PF3 on I/Mo(110) at an I precoverage of 3.4 atoms/nm² (supercell area of 1.75 nm²) was studied in rev-vdW-DF2, where its smallest bond length between P of the adsorbate and Mo of the surface equals 2.34 Å and its length of the longest F-P bond within the adsorbed species equals 1.61 Å.